Simulation summary

Formula	Symmetry	Method	Minimum optical phonon frequency ω_min at the Γ point (imaginary modes negative) [1/cm]
RhAgCu2	P4/mmm	MACE-MPA-0 (machine-learned potential)	-25.47